DFT results

We ran r2SCAN+rVV10 on a neutral W monovacancy (VW) (site 2 of 3) in TaW₆Mo (space group No. 65) (32-atom simulation cell, with respect to the elemental phases) and found that its formation energy is 3.9 eV.